Q: What does r2SCAN with HSE06 band edges give for a Sm contact on AlGaN2(10-10) (remark: this method failed its lab check; 4f levels left out)?
A: The Schottky barrier height for electrons is 1.55 eV and the Schottky barrier height for holes is 2.64 eV.

Q: What does r2SCAN+rVV10 give for tetragonal ZnGeAs2(110) with a tetragonal MgSiAs2(110) overlayer?
A: The separation work is 1.66 J m⁻², the shortest interatomic distance across the interface is 2.38 angstrom and the interface dipole barrier is -0.31 eV.

Task: estimate the r2SCAN+rVV10 with HSE06 band edges result for ML SnS2 in contact with Sn(100) (remark: this method failed a lab check: a barrier's change between two contacts, against spectra).
Answer: Schottky barrier height for electrons 0.213 eV and Schottky barrier height for holes 2.251 eV

Q: What does r2SCAN+rVV10 with HSE06 band edges give for a vertical GeH/HfS2 heterostructure of monolayers (remark: unreliable, as it has next to no gap)?
A: The barrier height for electrons going from HfS2 to GeH is 1.649 eV.

Q: What does HSE06 + spin-orbit coupling give for the In0.75Al0.25P/AlAs0.875P0.125 heterojunction grown on GaAs(001)?
A: The barrier height for electrons going from In0.75Al0.25P to AlAs0.875P0.125 is -0.097 eV, the barrier height for holes going from In0.75Al0.25P to AlAs0.875P0.125 is 0.069 eV, the calculated bandgap of In0.75Al0.25P is 2.002 eV and the calculated bandgap of AlAs0.875P0.125 is 1.974 eV.

Q: What does r2SCAN+rVV10 give for cubic TiC(100) with a tetragonal HfO2(001) (distorted by relaxation) overlayer (remark: an idealized interface; this method failed its lab check)?
A: The inverse interface capacitance 1/C_i (ions relaxed) is 0.3 m²/F and the EOT increase with ions allowed to relax is 0.1 angstrom.

Q: What does DFT (r2SCAN) give for Ba3Ni on amorphous ZrO2 (remark: a learned potential made the glass)?
A: The electrode work function (WF) after interface cleavage is 2.342 eV.

Task: estimate the r2SCAN+rVV10 result for orthorhombic InOF(101) with a cubic InAs(110) overlayer.
Answer: separation work 0.87 J m⁻², shortest interatomic distance across the interface 2.17 angstrom and potential step due to the interface dipole -0.16 eV

Task: estimate the r2SCAN+rVV10 result for tetragonal Ba2ZnN2(001) with a cubic MgS(100) overlayer.
Answer: separation work 0.64 J m⁻², shortest interatomic distance across the interface 1.99 angstrom and potential step due to the interface dipole 1.10 eV

Q: What does r2SCAN+rVV10 give for tetragonal Ga2AsP(001) [zincblende (100)] with a cubic LuMg(100) overlayer (remark: this method failed a lab check: work of separation)?
A: The separation work is 2.91 J m⁻².

Task: estimate the r2SCAN+rVV10 with HSE06 band edges result for tetragonal ZrSiO4(100) with a tetragonal Sm2O2Te(101) overlayer (remark: 4f levels left out).
Answer: barrier height for holes going from Sm2O2Te to ZrSiO4 3.18 eV and barrier height for electrons going from ZrSiO4 to Sm2O2Te -1.29 eV

Q: What does r2SCAN+rVV10 give for rhombohedral GaGeTe(0001) with a trigonal Hf2N2S(0001) overlayer?
A: The separation work is 0.28 J m⁻², the shortest interatomic distance across the interface is 3.49 angstrom and the potential step due to the interface dipole is 0.18 eV.

Q: What does HSE06 + spin-orbit coupling give for the InAs0.1875P0.8125/InAs0.0625P0.9375 heterojunction grown on InP(001)?
A: The barrier height for electrons going from InAs0.1875P0.8125 to InAs0.0625P0.9375 is 0.059 eV, the barrier height for holes going from InAs0.1875P0.8125 to InAs0.0625P0.9375 is 0.084 eV, the calculated bandgap of InAs0.1875P0.8125 is 1.166 eV and the calculated bandgap of InAs0.0625P0.9375 is 1.309 eV.

Q: What does a dielectric-dependent hybrid + spin-orbit coupling give for the SrHf0.25Ti0.75O3/K0.5Ag0.5NbO3 heterojunction grown on K0.5Ag0.5NbO3(001)?
A: The barrier height for holes going from SrHf0.25Ti0.75O3 to K0.5Ag0.5NbO3 is -0.379 eV, the calculated bandgap of SrHf0.25Ti0.75O3 is 3.692 eV and the calculated bandgap of K0.5Ag0.5NbO3 is 2.731 eV.

Task: estimate the r2SCAN+rVV10 result for orthorhombic BaCeO3(010) with a tetragonal Cu2CdGeTe4(001) overlayer.
Answer: separation work 0.75 J m⁻², shortest interatomic distance across the interface 1.89 angstrom and potential step due to the interface dipole 1.94 eV

Q: What does r2SCAN+rVV10 with HSE06 band edges give for P63/mmc CrSb(0001) on P21/c CaTiSiO5(100) (remark: this method failed a lab check: a barrier's change between two metals on one substrate)?
A: The Schottky barrier height for electrons is 0.48 eV and the Schottky barrier height for holes is 4.25 eV.